Calculated properties

Ti2Co2Ir2GaAl in P-4m2 was studied in r²SCAN, where its shear elastic modulus equals 98.3 GPa, its E-modulus equals 255 GPa, its Poisson's ratio equals 0.30, its density equals 10.7 g/cm^3, its B equals 210 GPa and its universal elastic anisotropy index equals 0.64.
CaYPd4Al2 in P-6m2 was studied in r²SCAN, where its shear elastic modulus equals 33.6 GPa, its E-modulus equals 88.8 GPa, its Poisson's ratio equals 0.32, its density equals 6.62 g/cm^3, its B equals 79.9 GPa and its universal elastic anisotropy index equals 0.17.